Computed values

tetragonal WSiAs (No. 129), fixed NbSiAs cell by PBEsol -> resistivity times mean free path, ρλ (along c) 12.53 10⁻¹⁶ Ω m²